Calculated properties

r2SCAN gives Ta5Si [Cmmm, No. 65] a ρ (I ∥ a) at 300 K of 33 micro-ohm cm, a ρ (I ∥ b) at 300 K of 52 micro-ohm cm and a ρ_c(300 K) of 28 micro-ohm cm.
r2SCAN+rVV10 gives InSbS [Cm] (at 300 K) a median mean free path (MFP) of heat-conducting phonons of 63 nm, a v_median of heat-carrying phonons of 1.8 km s⁻¹ and a median relaxation time of heat-carrying phonons of 34 ps.
r2SCAN predicts that YIr2B2 [Fddd, No. 70] has a percent expansion of the a axis for 1% volume expansion of 0.55, an axial strain ε_b (%) at a volume strain of 1% of 0.26 and a percent c-axis strain at 1% volumetric strain of 0.19.
r2SCAN + SOC predicts that hole transport in barium hexafluorohafnate [Cmme, No. 67] has a S (300 K, doping 1e+18 cm⁻³) of 689 μV K⁻¹, a S (300 K, doping 1e+19 cm⁻³) of 491 μV K⁻¹, a S (300 K, doping 1e+20 cm⁻³) of 298 μV K⁻¹ and a S (300 K, doping 1e+21 cm⁻³) of 132 μV K⁻¹.
r2SCAN predicts that Ba3Y2F12 [P4/mbm, No. 127] has an electron Fröhlich coupling constant of 6.66 and a mean longitudinal optical phonon energy of 39 meV.
PBEsol predicts that gadolinium aluminum garnet (Gd3Al5O12) has a highest polar longitudinal optical phonon frequency of 817 cm-1.
r2SCAN gives orthorhombic ruthenium diboride (600 K) (remark: metallic, and in good metals electrons carry most of the heat; by r2SCAN, their part is 26 W/(m K) at 300 K; the lattice part leaves out scattering by electrons, so may be too high) a lattice contribution to the thermal conductivity parallel to a of 27 W/(m K), a lattice contribution to the b-axis thermal conductivity of 16 W/(m K) and a κ_lat (c axis) of 14 W/(m K).
r2SCAN gives lithium pyrosilicate [P-421m, No. 113] a max. phonon frequency of 1073 cm-1, a highest Γ-point LO phonon wavenumber of 1073 cm-1, a first moment of the normalized phonon density of states of 466 cm-1, a first-moment Debye temperature of 893 K, a largest gap in the phonon spectrum of 144 cm-1 and an E_ZPE of 86.6 meV per atom.